Sc2InAlN4 (space group R-3m), -0.75% isotropic strain within the (0001) plane by PBEsol (remark: without LO-TO splitting) => highest zone-center phonon frequency 682 cm⁻¹
NdIrSi3 (space group I4mm), lattice parameters set to NdCoSi3 values by PBEsol => net magnetic moment 0.64 μB per atom
ErTeF (space group P4/nmm) by SOGGA => density of states within about 0.2 eV of the Fermi level 2.704 states/eV per atom, spin polarisation near the Fermi level -82.77 %, largest spin moment on one atom 2.535 μB
Sr2Ir (space group Fm-3m) by r2SCAN => lattice constant a 7.225 Å, density 6.472 g/cm³, mean distance to the nearest neighbour 3.128 Å